1. Sn2GeSiO8 [Pm], +1.5% biaxial strain in the (001) plane, other dimensions held: GW (G0W0@PBE) computed min. direct gap 2.313 eV
2. trigonal MgCdZnO3 (magnesium cadmium zinc oxide) [P3m1, #156], biaxially strained by +1% in the (11-20) plane: LDA m_h* (harmonic average over directions) 1.125 m0, strain-induced change in total energy 1.920 meV atom⁻¹, mean biaxial stress (tension positive) 2.896 GPa
3. Zn2HfSnN4 [Pc], +1.5% uniaxial strain along [010]: GGA-PBE largest N–ligand distance in the first coordination shell 2.105 Å, average strain perpendicular to the loading direction -0.468 %
4. rhombohedral ordered In0.5Al1.5O3 [R3, #146], biaxially strained by +0.75% in the (10-10) plane: GGA-PBE electron band mass 0.34 m0
5. tetragonal GaAl2As3 (gallium aluminum arsenide) [I-4m2, #119], biaxially strained by +2% in the (001) plane: GFN1-xTB (tight binding) V/N 22.8 A^3/atom
6. ilmenite-type LiAsO3 [R-3, #148], biaxially strained by +1.6% in the (0001) plane: HSE06@PBE computed min. direct gap 5.186 eV
7. trigonal HfSnS3Se [P3m1, #156]: vdW-DF2 (remark: doubtful: it includes the strain energy of another functional's geometry) ΔE_f -0.99 eV/atom
8. cubic BaTiO3 [Pm-3m], +1% uniaxial strain along [110]: GW (G0W0@PBEsol) computed min. direct gap 3.207 eV; vs lab value: unstrained BaTiO3 (Pm-3m): band gap = 3.41 eV (thermal gap from high-temperature equilibrium conductivity (above 600 C), conductivity minimum vs PO2)
9. tetragonal PbSrTi2O6 (lead strontium titanium oxide) [P4mm, #99], under uniaxial strain of +1.5% in the [110] direction: GGA-PBEsol strain-induced change in total energy 2.019 meV atom⁻¹, uniaxial stress (tension positive) 3.740 GPa
10. trigonal ordered Mg0.25Cd0.25Zn0.5S [P3m1, #156]: MACE-MPA-0 (machine-learned potential) wavenumber of the lowest-lying optical phonon at the Brillouin zone centre (negative if imaginary) 23.80 cm^-1
11. orthorhombic MnFe2Pd3Ni6 intermetallic [Pmm2, #25], biaxially strained by +2.4% in the (001) plane: GGA-PBEsol largest Mn–ligand distance in the first coordination shell 2.619 Å, strain along the (001) plane normal -2.748 %
12. zinc-blende Si0.5Ge0.5, biaxially strained by +0.75% in the (001) plane: GGA-PBE (remark: doubtful: the result may have an error that comes from the set-up or the analysis) electron band mass 0.28 m0
13. orthorhombic ordered Mg0.5Zn0.5O [Cmmm, #65], biaxially strained by +1.6% in the (001) plane: rigid-ion Morse (force field) strain-induced change in total energy 2.038 meV atom⁻¹, mean biaxial stress (tension positive) 1.728 GPa
14. tetragonal NaPb2LaTi4O12 [P-42m, #111]: vdW-DF-C09 computed bandgap 1.76 eV
15. Ti2HfCN2 [P3m1]: revPBE (remark: doubtful: it includes the strain energy of another functional's geometry) ΔE_f -1.35 eV/atom
16. BiSbSe3 [Pnma], -1% uniaxial strain along [010]: LDA strain-induced change in total energy 0.576 meV atom⁻¹, uniaxial stress (tension positive) -0.704 GPa
17. monoclinic ordered In0.6Al0.4As [Cm, #8], biaxially strained by +1.5% in the (100) plane: GGA-PBE V/N 27.5 A^3/atom
18. tetragonal MnO (manganese oxide) [I-4m2, #119], biaxially strained by -0.75% in the (001) plane: LDA (remark: doubtful: the average over energy may be far from the value at the Fermi level itself, and can even change the other way) average DOS within approximately ±0.4 eV of the Fermi level 0.118 states/eV per atom
19. ordered W0.5Mo0.5O3, 2D sheet, uniaxially strained in-plane by +2%, normal to a shortest lattice vector, remaining dimensions unchanged: GGA-PBEsol m_h* (harmonic average over directions) 1.262 m0
20. rhombohedral Sb2Se2Te [R-3m, #166], +2% biaxial strain parallel to (0001), zero out-of-plane strain: r2SCAN+rVV10 computed bandgap 0.59 eV
21. rhombohedral AgCoAl intermetallic [R3m, #160]: SevenNet-l3i5 (machine-learned potential) (remark: without LO-TO splitting) top zone-centre optical mode 404 cm^-1
22. tetragonal BaPbZr2O6 (barium lead zirconium oxide) [I-42m, #121]: LDA m_h* (harmonic average over directions) 1.175 m0
23. Sc2CCl2 [P-3m1], on the lattice of Ti2CCl2: rVV10 (remark: without LO-TO splitting) top zone-centre optical mode 653 cm^-1
24. B2 MgLu [Pm-3m]: r²SCAN bulk modulus B_0 48 GPa
25. tetragonal Ba2GaSbO6 [P4/mmm, #123]: MACE-MPA-0 (machine-learned potential) V/N 13.9 A^3/atom
26. vacancy-ordered double perovskite Cs2TeCl6 [Fm-3m, #225], under uniaxial strain of -2.4% in the [110] direction: LDA (remark: doubtful) m_h* (harmonic average over directions) 2.365 m0
27. tetragonal KSn2I5 (potassium tin iodide) [I4/mcm, #140]: r²SCAN cell length a 9.000 Å, lattice parameter c 15.86 Å, ρ_calc 4.712 g/cm³, mean NN distance 3.107 Å
28. rhombohedral ordered Mg0.5Zn0.5SiO3 [R3, #146]: PW91 m_h* (harmonic average over directions) 2.234 m0
29. orthorhombic Tl3NbS2Se2 [Fmm2, #42]: GGA-PBEsol cell length a 10.46 Å, b 11.24 Å, lattice parameter c 7.728 Å, ρ_calc 6.788 g/cm³, mean NN distance 2.600 Å, shortest Tl–X distance (X in the first shell) 3.046 Å
30. Au3Se2 [P-421m]: r²SCAN average DOS within approximately ±0.2 eV of the Fermi level 0.749 states/eV per atom
31. PbAl2ZrO6 [R32]: r²SCAN (remark: without LO-TO splitting) top zone-centre optical mode 770 cm^-1
32. rock-salt TiN [Fm-3m, #225]: LDA ΔE_f -2.42 eV/atom; vs lab value: formation enthalpy = -336.6 kJ/mol (face-centred cubic, 298 K)